| Formula | Symmetry | Theory | Electronic DOS in a window of about ±0.2 eV centered on the Fermi energy [states/eV per atom] |
|---|---|---|---|
| SrAg$_{2}$Al$_{3}$ | P6/mmm | TPSS | 0.271 |